First-principles data

Within r²SCAN+rVV10, lanthanum titanium oxynitride (No. 140) is found to have a volume per atom of 12.1 Å³ per atom.
yttrium orthoaluminate perovskite was studied in DFT (r2SCAN), where its computed minimum direct energy gap equals 6.27 eV.
Within DFT (r2SCAN), Ti2AgZn (I4/mmm) (no spin) is found to have a heat of formation of -0.02 eV per atom.
SrYCuCoO5 (P4mm) was studied in r²SCAN+rVV10, where its volume per atom equals 12.0 Å³ per atom.
sodium manganese dioxide (No. 63) was studied in r²SCAN+rVV10, where its net magnetic moment μ equals 0.00 μ_B/atom.
Within r²SCAN+rVV10, TcWO4Cl2 (No. 139) is found to have a heat of formation of -1.56 eV per atom.
Within PBE0, RbAlSiO4 (Pna21) is found to have a volume per atom of 15.5 Å³ per atom.
Within r²SCAN+rVV10, SiH3I (No. 14) is found to have a computed bandgap energy of 4.43 eV.
Within HSEsol, kesterite Cu2ZnGeS4 (I-4) is found to have a net magnetic moment μ of 0.00 μ_B/atom.
Mn(HPO3)(HPO4) (P1) was studied in r²SCAN+U, where its heat of formation equals -1.87 eV per atom.
Within DFT (r2SCAN), Al2Sr3P4 (No. 15) is found to have a ρ of 3.26 g/cm³, an energy relative to the most stable decomposition products of -48 meV atom⁻¹ and a crystal binding energy relative to isolated atoms of 4.09 eV per atom.
6R-calcium digermanide was studied in DFT (r2SCAN), where its volume per atom equals 23.4 Å³ per atom.
Within DFT (r2SCAN), GaZnCu3Ca3 (No. 36) is found to have a volume per atom of 20.6 Å³ per atom.
Within r²SCAN+rVV10, lead indium tantalate (No. 225) is found to have a ρ of 9.79 g/cm³, an energy relative to the most stable decomposition products of 60 meV atom⁻¹ and a crystal binding energy relative to isolated atoms of 5.52 eV per atom.
MgTl2O4 (No. 91) (gap: HSE06, wavelength: 808, thickness: 500) was studied in an independent-particle absorption spectrum (r²SCAN, shifted to HSE06's gap), where its computed absorption onset relative to the band gap equals 0.53 eV, its index of refraction n for 808 nm light equals 2.58 and its double refraction for 808 nm light equals 0.010.
Within DFT (r2SCAN), Au2K4Te (No. 65) is found to have a ρ of 4.25 g/cm³ and a crystal binding energy relative to isolated atoms of 2.44 eV per atom.